Calculated properties

HSE06 on r2SCAN+rVV10 geometries run on Be-doped antipolar orthorhombic Pbca ZrO₂ with 3.12% Be on the cation sites and 1.56% charge-compensating O vacancies on the O sites, zero pressure, one Zr₃₁BeO₆₃ SQS (remark: not checked against measurements) finished: calculated E_gap (counting any defect levels) = 5.34 eV
DFT-r2SCAN run on Σ73 (981)[-111] symmetric tilt grain boundary in bcc W (remark: not checked against measurements) finished: work of separation = 5.38 J/m^2
BEEF-vdW on rev-vdW-DF2 geometries run on pristine Co(0001), ordered monolayer of the phosphonic acid C2H7O3P (R-PO(OH)2 → RPO3H* + ½ H2, R = ethyl), coverage 4.76 molecules nm⁻², 1 per surface cell (remark: this kind of calculation missed its lab check; such changes were mostly too negative) finished: coating-induced work function change = -1.50 eV
r2SCAN+rVV10 run on monoclinic (P21/c) Hf0.5Zr0.5O2 with Ti on 6.25% of the cation sites, clamped to the polar phase's (111) plane at +3% biaxial strain, in its own lowest orientation, one quasi-random Hf15Zr15Ti2O64 cell finished: calculated density = 7.961 g/cc, effective polar-mode frequency = 327 cm^-1
r2SCAN ΔSCF on HSE06 geometries run on amorphous Al2O3 on ZnO(11-20), Zn atom (bonded to 4 O at 1.98 to 2.07 Å; 0.5 Å into the ZnO from the interface) in a stack (remark: atoms' shifts narrowly missed their lab check; one small model of the interface) finished: Zn 2p core-level shift with respect to the mean binding energy in the ZnO interior = 0.39 eV
optB88-vdW//r2SCAN+rVV10 run on amorphous Si₃N₄ film surface with NH₂ and NH site densities of 4.3 and 4.3 nm⁻², respectively, reaction N-H* + Mo(NMe2)4 → N-Mo(NMe2)3* + HNMe2 (Mo(NMe2)4 = tetrakis(dimethylamido)molybdenum) at a full inhibitor layer of acetylacetone (enol) (bound by Hacac + NH2* → C5H7O2* + NH3; 3.4 per nm²), less one molecule per cell,, simulation cell cross-section 1.16 nm² (remark: not checked against measurements; its edge-sharing tetrahedra may be unusually reactive; one patch of a glass that a learned potential made; the slab has a lower form) finished: E_TS relative to the separated reactants = 2.45 eV, E_a from the adsorbed state = 3.70 eV, transition-state destabilization by the inhibitor (positive if raised), inhibited minus uninhibited surface at their respective best sites = 2.72 eV, ΔE_rxn (separated reactants → separated products) = 0.79 eV
DFT-r2SCAN run on delta-AuSn [P6₃/mmc] (remark: not checked against measurements) finished: Fermi surface area (both spin channels included) = 27.6 Å⁻², average carrier speed at the Fermi level = 12.6 ×10⁵ m/s, electronic density of states at the Fermi energy, N(E_F) = 0.325 states/(eV atom)
HSE06+rVV10 on r2SCAN+rVV10 geometries run on one Mg atom on free-standing pristine monolayer 1T-TiS2 (remark: not checked against measurements) finished: out-of-plane migration barrier through the layer from the landing site = 2.80 eV